With DFT (PBE), we obtain for AgAlTe₂ [No. 122] (+2.25% (001) biaxial strain) (remark: without LO-TO splitting) a top zone-centre optical mode of 298 cm-1. Calculations on SnSi₃ [No. 156] (ε_[1-100] = +3.6%, uniaxial) with DFT (PBEsol) yield a V/N of 23.7 Å³/atom. With DFT (PBEsol), we obtain for Ga2AlN3 [Immm] (-1% uniaxial strain along [100]) a longest N–X distance (X = first-shell neighbor) of 2.107 Å and a mean lateral strain ε_lat of 0.202 %. Calculations on Ti₂MoNbRu₄ [No. 47] ((100) plane strained biaxially by -3.6%, remaining dimensions unchanged) with DFT (PBE) yield a DOS within ~0.2 eV of E_F of 0.787 states/eV per atom, a ΔE vs. the undeformed cell of 71.24 meV atom⁻¹ and a direction-averaged in-plane stress σ_ip (positive for tension) of -22.92 GPa. With DFT (PBE), we obtain for Mo₄Te₃ [No. 166] (+0.8% (0001) biaxial strain) an ε_⊥ (normal to the (0001) plane) of -0.337 %. With DFT (PBEsol), we obtain for Zr2AgCuSi4 [P-4m2] (+1% uniaxial strain along [110]) a lattice parameter a of 3.734 Å, a unit cell dimension c of 9.128 Å, a volumetric mass density of 6.082 g/cm3, an average nearest-neighbor distance of 2.610 Å, a shortest Si–X distance (X in the first shell) of 2.540 Å and a longest Si–X distance (X = first-shell neighbor) of 2.804 Å. Calculations on Fe3Co2Ni [Cmmm] (+3% biaxial strain in the (001) plane) with DFT (PBE) yield a DOS within ~0.2 eV of E_F of 1.150 states/eV per atom, a DOS spin polarization near E_F of -73.78 %, a largest local spin magnetic moment μ_spin of 2.765 Bohr magnetons, a ΔE vs. the undeformed cell of 2.811 meV atom⁻¹ and a direction-averaged in-plane stress σ_ip (positive for tension) of 1.023 GPa. With DFT (PBEsol), we obtain for Ca₂TiZrO₆ [No. 123] (at 4 gigapascals) an effective mass of electrons of 0.56 m₀. Calculations on HfZrNb2O8 [P-4m2] (+3% biaxial strain in the (001) plane, other dimensions held) with DFT (PBE) (remark: doubtful) yield a DOS within ~0.4 eV of E_F of 0.503 states/eV per atom. Calculations on TaMo₃S₅Se₃ [No. 6] (+1.5% strain along the [001] axis, no transverse cell relaxation) with optB88-vdW yield a DOS within ~0.4 eV of E_F of 0.229 states/eV per atom, a ΔE vs. the undeformed cell of 0.630 meV atom⁻¹ and a longitudinal stress in uniaxial tension (+) or compression (−) of 0.670 GPa. With DFT (PBE), we obtain for LiCrRu₂ [No. 225] (-1% (001) biaxial strain) a DOS within ~0.2 eV of E_F of 0.810 states/eV per atom, a Fermi-surface average of v_F of 3.477 10⁵ m/s, a ΔE vs. the undeformed cell of 2.233 meV atom⁻¹ and a direction-averaged in-plane stress σ_ip (positive for tension) of -2.905 GPa. Calculations on TaVO₄ [No. 65] with r2SCAN meta-GGA yield a DOS within ~0.2 eV of E_F of 0.342 states/eV per atom, a DOS spin polarization near E_F of 96.98 % and a largest local spin magnetic moment μ_spin of 1.479 Bohr magnetons.